{"compound": "α-cristobalite SiO2(101) with 4.9 single silanols per nm²", "system": "band of the Si-O stretch of O bonded to Si and Y (the higher in wavenumber of 2 such; one mode per cell) at the reacting site before the step Y-O-H* + HfCl4 → Y-O-HfCl3* + HCl (earlier: YCp3 binds at O-H and loses Cp as CpH, then H2O replaces the grafted group's Cp with OH, releasing CpH (twice)), 1.6 nm² cell", "method": "PBEsol", "remark": "not checked against measurements; one OH had gained or lost an atom beforehand, which the equation doesn't show; rough, from few k-points", "in-plane infrared intensity Ix + Iy per cell [km/mol]": 170}